DFT results

the reaction CH3N(C)CHCO* → CH3N(C)CH* + CO* on Co(0001) by optB88-vdW//rev-vdW-DF2 (remark: not checked against measurements) → ΔE of reaction with adsorbates at infinite separation -0.10 eV
reaction SiH4* + Cl* -> SiH3* + HCl* on silicon-terminated CoSi2(111) precovered with 9.9 Cl/nm², 1.12 nm² cell by RPBE//rev-vdW-DF2 (remark: not checked against measurements; the surface itself rearranges; the layer rearranges into a lower form than its reference; an adsorbed state may be short-lived; the layer has a lower arrangement that the search missed; may include a further rebuilding of the surface) → ΔE of reaction with adsorbates at infinite separation 0.93 eV